Simulation summary

Q: What does BEEF-vdW give for Zn3CdBi [P21/m]?
A: The density of states N(E) averaged over approximately EF ± 0.2 eV is 0.379 states/eV per atom.

Q: What does DFT-PBEsol give for W4Ni3 [P6/mmm]?
A: The density of states N(E) averaged over approximately EF ± 0.2 eV is 1.135 states/eV per atom, the Hill shear modulus is 82.84 GPa, the E_Hill is 227.5 GPa, the elastic modulus C11 is 407.1 GPa, the elastic modulus C12 is 329.9 GPa and the elastic modulus C13 is 153.8 GPa.

Task: estimate the DFT (r2SCAN) result for Ga3BN2P2 [P3m1] (at 9 GPa).
Answer: density of states N(E) averaged over approximately EF ± 0.2 eV 0.080 states/eV per atom

Q: What does SCAN+rVV10 give for cubic calcium ruthenium trioxide [Pm-3m]?
A: The density of states N(E) averaged over approximately EF ± 0.2 eV is 0.201 states/eV per atom, the spin polarization near the Fermi level is -96.19 % and the highest spin magnetic moment among all atomic sites is 1.377 Bohr magnetons.

Task: estimate the DFT-PBEsol result for HfNi7 [P-6m2].
Answer: density of states N(E) averaged over approximately EF ± 0.2 eV 1.537 states/eV per atom, spin polarization near the Fermi level -45.11 %, Hill shear modulus 72.02 GPa, E_Hill 193.8 GPa, elastic modulus C11 305.1 GPa and elastic modulus C12 169.3 GPa

Task: estimate the DFT (r2SCAN) result for Mg3Ni2In2 [R-3m].
Answer: density of states N(E) averaged over approximately EF ± 0.2 eV 0.317 states/eV per atom, Hill shear modulus 33.04 GPa, E_Hill 86.49 GPa, elastic modulus C11 143.9 GPa, elastic modulus C12 91.30 GPa and elastic modulus C13 31.75 GPa

Task: estimate the OFR2 result for Nb2MoRu [P4/mmm].
Answer: density of states N(E) averaged over approximately EF ± 0.2 eV 0.469 states/eV per atom and avg. Fermi velocity vF 3.858 10⁵ m/s

Q: What does DFT-PBEsol give for ordered Nb0.5Ta0.5 [Cmmm]?
A: The density of states N(E) averaged over approximately EF ± 0.2 eV is 1.401 states/eV per atom and the avg. Fermi velocity vF is 5.404 10⁵ m/s.

Task: estimate the TPSS result for CaMnO2 [P4/mmm] (remark: not the ground state).
Answer: density of states N(E) averaged over approximately EF ± 0.2 eV 0.296 states/eV per atom, avg. Fermi velocity vF 3.046 10⁵ m/s, spin polarization near the Fermi level -35.08 % and highest spin magnetic moment among all atomic sites 3.190 Bohr magnetons

Q: What does DFT-PBEsol give for Y2MnIr4As3 [P-4m2] (remark: not the ground state)?
A: The density of states N(E) averaged over approximately EF ± 0.2 eV is 0.479 states/eV per atom, the spin polarization near the Fermi level is 7.70 % and the highest spin magnetic moment among all atomic sites is 1.930 Bohr magnetons.

Task: estimate the DFT (LDA) result for Li8In [I4/mmm] (remark: doubtful: the k-mesh, or the interpolation on it, may be too coarse).
Answer: density of states N(E) averaged over approximately EF ± 0.2 eV 0.409 states/eV per atom

Q: What does DFT (LDA) give for HfMnAg [I4mm]?
A: The density of states N(E) averaged over approximately EF ± 0.2 eV is 0.858 states/eV per atom, the avg. Fermi velocity vF is 2.822 10⁵ m/s, the spin polarization near the Fermi level is -42.66 % and the highest spin magnetic moment among all atomic sites is 2.406 Bohr magnetons.

Task: estimate the DFT-PBEsol result for Y3As2 [R-3m].
Answer: density of states N(E) averaged over approximately EF ± 0.2 eV 0.781 states/eV per atom, Hill shear modulus 24.30 GPa, E_Hill 64.03 GPa, elastic modulus C11 109.9 GPa, elastic modulus C12 31.40 GPa and elastic modulus C13 34.51 GPa

Q: What does hybrid DFT (HSE06) give for PbInN [P4/nmm]?
A: The density of states N(E) averaged over approximately EF ± 0.2 eV is 0.243 states/eV per atom.

Task: estimate the DFT (LDA) result for U2N2Te [I4/mmm] (+3.6% shear strain between [100] and [001]).
Answer: density of states N(E) averaged over approximately EF ± 0.2 eV 1.696 states/eV per atom, spin polarization near the Fermi level 94.16 % and highest spin magnetic moment among all atomic sites 1.451 Bohr magnetons

Q: What does DFT (LDA) give for FePtPdCo [I-4m2]?
A: The density of states N(E) averaged over approximately EF ± 0.2 eV is 0.830 states/eV per atom, the avg. Fermi velocity vF is 3.208 10⁵ m/s, the spin polarization near the Fermi level is -56.10 % and the highest spin magnetic moment among all atomic sites is 2.946 Bohr magnetons.